Calculations on AgAu3Ga4O8 (R-3m) with evGW@r²SCAN yield a computed band gap of 1.52 eV.

With PBEsol, we obtain for Ta2WMo6 (C2/m) (+1% uniaxial strain along [001]) a computed band gap of 0.00 eV.